Simulation summary

[AK13] Al2AgAuO4 [P-6m2, No. 187]: reciprocal of the direction-averaged inverse hole effective mass = 0.562 m_e
[rev-vdW-DF2] SiBr3 [R-3], on the lattice of SiI3 (remark: doubtful): reciprocal of the direction-averaged inverse hole effective mass = 2.556 m_e
[DFT-LDA] calcite-type indium(III) borate, +2% uniaxial deformation along [1-100], cell otherwise fixed: reciprocal of the direction-averaged inverse hole effective mass = 1.477 m_e, E(ε) − E(0) = 4.227 meV/atom, longitudinal stress in uniaxial tension (+) or compression (−) = 6.434 GPa
[optB88-vdW] Pb2Ti4O9F2 [C2/m, No. 12], +1% equibiaxial strain in (010): reciprocal of the direction-averaged inverse hole effective mass = 2.623 m_e
[r2SCAN meta-GGA] In4AlPAs4 [Cm, No. 8]: reciprocal of the direction-averaged inverse hole effective mass = 0.115 m_e
[LMBJ] Mg2ZnSe2Te [Cmc21, No. 36]: reciprocal of the direction-averaged inverse hole effective mass = 0.681 m_e
[DFT (PBEsol)] SrNiO3 (strontium nickelate) [P63mc, No. 186], -1.5% equibiaxial strain in (11-20) (remark: doubtful): reciprocal of the direction-averaged inverse hole effective mass = 3.667 m_e
[PBEsol+U] Li3CuI4 [Amm2, No. 38]: reciprocal of the direction-averaged inverse hole effective mass = 0.749 m_e